Simulation summary

## β-gallia, Hf incorporated on the Ga sublattice paired with Fe incorporated on the Ga sublattice (Hf_Ga–Fe_Ga), charge +1, spin 5/2, on the Ga site with 6 O at a mean 2.00 Å and the Ga site with 6 O at a mean 2.00 Å, about C1 symmetry, nucleus: O with 2 Ga at 1.84 Å and 1 Fe at 1.96 Å, 1.96 Å from the atom with the most spin
DFT-HSE06 results
¹⁷O principal hyperfine coupling constant (smallest in magnitude): -12.3 MHz
¹⁷O HFC principal value A_ii (second largest in magnitude): -15.2 MHz
largest-magnitude principal value of the ¹⁷O hyperfine tensor: -19.3 MHz
core-polarisation term of the isotropic ¹⁷O HFCC: 2.76 MHz

## 2H-tungsten(IV) selenide, W monovacancy paired with O incorporated on the Se sublattice (V_W–O_Se), 2H polytype, at the measured lattice, charge -2, C1 but nearly Cs symmetry, local vibrational mode: the 2nd highest of 3, an asymmetric W-O-W stretch
DFT-HSE06 results
remark: the ground state's spin is unsure
harmonic vibrational frequency (72-site supercell, single k-point): 464 1/cm

## gas-phase dissociative ionization e⁻ + C5Me5H → C10H15⁺ (SMILES [CH2]C1=C(C)C(C)C(C)=C1C) + H + 2 e⁻, parent molecule: pentamethylcyclopentadiene
CCSD(T)//ωB97X-D3(BJ) results
E_th (thermochemical, 0 K): 10.39 eV

## gaseous GeH3(NEt2), name: (diethylamino)germane
binary-encounter-Bethe (BEB) theory on Hartree-Fock orbitals with an ωB97M-V threshold results
remark: this method missed its lab check
maximum total ionisation cross section by electron impact: 17.3 Å²

## amorphous phase of Y2O3, reaction Y-O + HCl → Y-Cl + H-O of one molecule with one Y-O bond, one bond chosen for a low-lying TS, d(Y–O) = 2.32 Å, ∠Y–O–Y = 96° and 131° from this bond, 6 O on the attacked Y, 3 Y on the leaving O
r2SCAN+rVV10 results
remark: this method missed its lab check on reaction energies; a learned potential made the glass; other bonds change too; the search is unsure in glasses with a metal; the molecule falls apart with no barrier
energy of reaction from the separated gas molecule and glass, negative when energetically favored: -1.37 eV

## δ-ZnCl2(100), reaction Zn* + 2 Cl* + PEt3(g) → Zn vacancy + ZnCl2(PEt3)(g) at a top Zn atom (originally bonded to 4 Cl), 1.82 nm² cell
RPBE//r2SCAN+rVV10 results
remark: not checked against measurements
net reaction energy per atom removed: 0.38 eV

## vertically stacked bilayer of ZrSSe over PtSe2 (ZrSSe ordered S-Zr-Se from below) at the midway point between AbC AbC and AbC BcA stacking, stacking order: bottom → top, anions: uppercase, in-plane lattices: strained to match
rev-vdW-DF2 results
remark: not checked against measurements; sensitive to the choice of valence shells
E_rel (reference: AbC AbC stacking): 31.07 meV per unit cell
d_int (distance between the layers' facing atomic planes): 3.066 Å

## NbAl3 in I4/mmm, Rh on Al's site, the lowest of the inequivalent sites, rich limits set by the pure elements or spontaneous vacancies, ignoring other compounds
PBEsol on r2SCAN geometries results
remark: not checked against measurements
solution energy of Rh under Nb-rich conditions, relative to bulk Rh: -0.54 eV
solution energy of Rh under Al-rich conditions, relative to bulk Rh: 0.02 eV

## H interstitial in an amorphous In-Hf mixed oxide (In:Hf = 5:1 by moles of metal), sample average
DD-PBE0 + transition-state theory with r2SCAN prefactors results
remark: a learned potential made the glass; the activation energy is too high, to judge by measurements on In-Ga-Zn oxides
log10 of the effective defect diffusivity in cm²/s at 100 °C, Fermi level at the conduction band minimum, including trapping at charge -1: -18.4
log10 of the effective defect diffusivity in cm²/s at 200 °C, Fermi level at the conduction band minimum, including trapping at charge -1: -14.8
log10 of the effective defect diffusivity in cm²/s at 300 °C, Fermi level at the conduction band minimum, including trapping at charge -1: -12.4
log10 of the effective defect diffusivity in cm²/s at 400 °C, Fermi level at the conduction band minimum, including trapping at charge -1: -10.7

## monoclinic ZrO2 in P21/c, Ag on Zr's site, net spin 1 μB at charge 0 and 0 μB at charge -1
DFT-HSE06 results
remark: one charge is never the lowest (negative U); the same atoms are lower as another defect; such values missed their lab check
accepting-mode phonon energy ħΩ for charge state 0, along the 0/-1 configuration coordinate: 34 meV
Franck–Condon relaxation energy in charge state -1 after a vertical transition from charge state 0: 1.49 eV
HR factor, q = -1, starting at the q = 0 geometry: 36
accepting-mode phonon energy ħΩ for charge state -1, along the 0/-1 configuration coordinate: 37 meV
emission FWHM at 0 K for electron capture in charge state 0: 0.62 eV

## isolated Fe adatom on W(110)
DFT-PBEsol results
remark: the same calculation in r2SCAN+rVV10 missed its lab check on metal adatoms
adatom adsorption energy E_ads (gas-phase atom as zero, negative if bound): -5.215 eV

## HfO2:Y (Pca2₁, 6.25% cation-site substitution, 1.56% of O sites vacant for charge balance), +3% biaxial strain relative to the polar phase's (001) plane, lowest-energy orientation for this phase, one Hf30Y2O63 SQS cell
DFT (LDA) results
remark: not checked against measurements
calculated band gap (counting any defect levels): 3.46 eV

## CF2O on Pt(111)
rev-vdW-DF2 results
length of the O–C bond in the adsorbed state: 1.18 Å
length of the C–F bond in the adsorbed state: 1.33 Å

## monoclinic hafnium dioxide, Lu incorporated on the Hf sublattice paired with Lu incorporated on the Hf sublattice (Lu_Hf–Lu_Hf), overall spin moment 1 μB when the defect charge is -1, 0 μB when it is -2, metastable arrangement when it is -1
DFT-HSE06 results
remark: one charge is never the lowest (negative U); the pair isn't bound at some charges; such energies were too low in their lab check
vertical emission energy for radiative capture of an electron by the defect in charge state -1: 3.77 eV

## an O vacancy with added F near the interface of Si4O5N2 on Si(001), 0.6 Å into the amorphous Si4O5N2 from interface 1
TASK results
remark: one site in one model; shallow levels aren't counted
stable charge state at the Si VBM: 1 e
equilibrium charge state at E_F = E_C in Si: -1 e

## wurtzite AlN(0001) capacitor with Ru(0001) electrodes under short-circuit boundary conditions, 8 cation planes thick, hcp Ru strained to fit the film, abrupt single-domain model, with 1/3 H added for each outermost cation at its top interface, polarized toward the top interface
r2SCAN+rVV10 results
remark: the same calculation in HSE06 missed its lab check
φ_Bn at the interface where P points from the electrode into the film: 3.00 eV
electron Schottky barrier height with polarization pointing toward the interface: 3.11 eV
hole Schottky barrier height with polarization pointing away from the interface: 1.93 eV
p-type Schottky barrier with polarisation pointing towards the interface: 1.82 eV

## zinc-blende gallium(III) phosphide in F-43m, Ag incorporated on the Ga sublattice (Ag_Ga), net magnetization 2 μB (q = 0), 1 μB (q = -1)
DFT-r2SCAN results
remark: the spin is unsure; such barriers missed their lab check, and real ones can be far lower
ΔE_b for h⁺ capture (Marcus), initial charge state -1: 0.16 eV

## diamond-cubic germanium, As–vacancy pair (V_Ge–As_Ge), at the measured lattice, charge -2, spin 1/2, about Cs symmetry, nucleus: Ge with 3 Ge at 2.48 to 2.53 Å, with the most spin, mean of 2 alike
DFT-HSE06 results
remark: probably depends on the cell's size; sensitive to the k-mesh
spin-up minus spin-down electron count in the atom's Voronoi cell: 0.166 electrons
s-orbital spin population in the atom's PAW sphere: 0.048 electrons
integrated p spin density inside the atomic PAW sphere: 0.062 electrons

## In/Gd co-doped rocksalt AlN with 8.33% In and 8.33% Gd on the cation sites, no applied stress, one SQS realization with cell contents Al40In4Gd4N48
HSE06 on r2SCAN+rVV10 geometries results
remark: not checked against measurements; 4f levels left out
ΔE_v relative to wurtzite (anion alignment): 0.61 eV
conduction band minimum relative to that of the wurtzite phase, anion-aligned: 0.29 eV

## an uncharged 180° domain wall in an SnS-type monolayer of SiSe, started between two rows, two walls per 6 cells
r2SCAN+rVV10 results
remark: not checked against measurements; the wall may be at a saddle, and functionals differ widely
domain wall formation energy (< 0 when stripe domains are lower in energy): 206.73 meV/Å
ratio of the peak polar displacement between domain walls to that of the monodomain layer: 1.01

## wurtzite GaN in P63mc, Fe on Ga's site next to In on Ga's site, charge 0, spin 5/2, about Cs symmetry, nucleus: Ga with 4 N at 1.94 to 1.95 Å, 3.24 Å from the atom with the most spin, mean of 2 alike
PBEsol on HSE06 geometries results
⁶⁹Ga nuclear quadrupole coupling eQV_zz/h: -3.97 MHz
spin-up minus spin-down electron count in the atom's Voronoi cell: 0.014 electrons

## initially clean buckled-dimer Si(100)-p(2×2) with 10.2 Cl atoms added per nm², one impact of a neutral 35 eV Ar atom, perpendicular incidence, path 1.55 Å from one Cl lying 0.7 Å below the top and 1.81 Å from a second Cl lying 1.9 Å below the top, slab temperature 0 K, depths referenced to the highest host atom, positive downward
r2SCAN molecular dynamics results
remark: one trajectory, not a mean
lattice kinetic energy of the slab at time 33.6 fs: 6.66 eV
lattice kinetic energy of the slab at time 36.3 fs: 8.31 eV
lattice kinetic energy of the slab at time 79.3 fs: 10.03 eV
lattice kinetic energy of the slab at time 270.3 fs: 12.77 eV
lattice kinetic energy of the slab at time 495.3 fs: 8.72 eV
lattice kinetic energy of the slab at time 648.3 fs: 6.66 eV

## WCl* dissociation to W* + Cl* on Si-terminated tetragonal WSi2(112) at a preadsorbed Si density of 12.1 nm⁻², surface cell area 1.24 nm²
harmonic transition-state theory on rev-vdW-DF2 results
remark: this method missed its lab check on clean surfaces' barriers; the surface itself rearranges
log10 of the forward rate coefficient in s⁻¹ at 200 °C: 7.2
log10 of the forward rate coefficient in s⁻¹ at 300 °C: 8.2
log10 of the forward rate coefficient in s⁻¹ at 400 °C: 8.8

## amorphous In-Ga-Zn oxide (In:Ga:Zn = 1:4:1), Ga atom (bonded to 4 O; 3.48 Å from the defect) at an O vacancy holding one H (charge +1; as H on metal; the missing O was bonded to 3 Ga; nearest metals Ga at 1.7 Å, Ga at 1.9 Å, Ga at 2.4 Å, Ga at 3.6 Å and Ga at 3.8 Å)
HSE06 on r2SCAN geometries results
remark: such values missed their lab check; a learned potential made the glass
⁷¹Ga quadrupole coupling constant (C_Q): -17.2 MHz